First-principles data

1. Re_Ti in a-Ti42Si8N50, averaged over sites: r2SCAN (remark: not checked against measurements; a learned potential made the glass; the electronic state varies in some hops; sites were chosen for an easy hop of the host's atom) migration barrier into a neighboring Ti vacancy 1.64 eV
2. Be on Ti's site in amorphous TiB2, mean over sites: PBEsol on r2SCAN geometries (remark: not checked against measurements; a learned potential made the glass; some hops end in hardly any well; sites were chosen for an easy hop of the host's atom) migration barrier into a neighboring Ti vacancy 0.40 eV
3. Sn_Ti in a-Ti38B25N37, averaged over sites: RPBE on r2SCAN geometries (remark: not checked against measurements; a learned potential made the glass; some hops don't start from their lowest state; sites were chosen for an easy hop of the host's atom) migration barrier into a neighboring Ti vacancy 0.25 eV
4. amorphous TiB2 with one Ti atom replaced by K, mean across local environments, one per site: RPBE on r2SCAN geometries (remark: not checked against measurements; a learned potential made the glass; sites were chosen for an easy hop of the host's atom) migration barrier into a neighboring Ti vacancy 0.64 eV